Simulation summary

r2SCAN+rVV10 predicts that LuOCl in R-3m has an electric field gradient Vzz at Lu of 4.61 ×10²¹ V/m², a quadrupole asymmetry parameter for lutetium of 0.00, a magnitude of the Lu quadrupole coupling constant of 389 MHz, a highest Lu NQR frequency of 83.4 MHz, an electric field gradient Vzz at O of -1.63 ×10²¹ V/m² and a quadrupole asymmetry parameter for oxygen of 0.00.